Calculations on TaTiN2 [Cmc21] with HSEsol yield a mean atomic volume of 10 Å³/atom.

With hybrid DFT (HSE06), we obtain for Na2RbH3 [Immm] a computed direct gap Eg,dir of 4.199 eV.

With DFT (r2SCAN), we obtain for Zn2NaCsP2 [P-3m1] a hole conductivity effective mass (directional harmonic mean) of 0.234 m₀.

With hybrid DFT (HSE06), we obtain for Ba2Al [I4/mmm] a bulk modulus of 14 GPa.